First-principles data

crystal, symmetry, method, remark, elongation of the equilibrium morphology, flatness of the equilibrium crystal habit, surface area fraction of the dominant form on the equilibrium crystal shape [%], weighted surface energy of the Wulff shape [J/m^2], formation energy of a 5 nm nanoparticle [eV per atom], sphericity of the Wulff shape
tetragonal Ba₃O₂, "I4₁md, #109", r2SCAN+rVV10, with most of the surface rearranged, 1.21, 1, 36, 0.37, -2.075, 0.96